O vacancy with added H and OH near the interface of SiO2 on Si0.5Ge0.5(001) strained to Si, 0.3 Å into the Si0.5Ge0.5 from interface 1 | HSE (remark: one site in one model; a lower structure may be missing; not checked against measurements) | energy of the passivation reaction with H₂ and O₂ molecules as atom reservoirs, Fermi level at the mid-gap of Si₀.₅Ge₀.₅, exothermic < 0: -3.78 eV | passivation reaction energy (negative if exothermic) from H2O (Fermi level at mid-gap of Si0.5Ge0.5): -1.17 eV